At the r2SCAN level, the C5 Ta3 Ti1 V1(110) surface (#107) (4.4-Å-thick slab) shows a calculated bandgap of 0.00 eV. At the sX-LDA level, a (001)-oriented film of Au4 In3 Pd2 (≈8-Å-thick layer with the outermost In substituted by Sn, indices in the ordered crystal's lattice basis) shows a calculated bandgap of 0.00 eV.